DFT results

| Compound | Case | Functional | Shortest Co-Co distance in the cluster [angstrom] | d_min(O_surf) [angstrom] | Q_Bader of the cluster [e] | Hirshfeld net spin population N↑ − N↓ of the cluster [Bohr magnetons] | Cluster–substrate binding energy excluding the relaxation of the detached cluster (positive = bound) [eV] |
|---|---|---|---|---|---|---|---|
| cluster of 2 Co atoms on the bare monoclinic ZrO2(-111) surface | energetically preferred flat adsorption geometry | r²SCAN+rVV10 | 2.41 | 1.96 | 0.31 | 4.2 | 3.61 |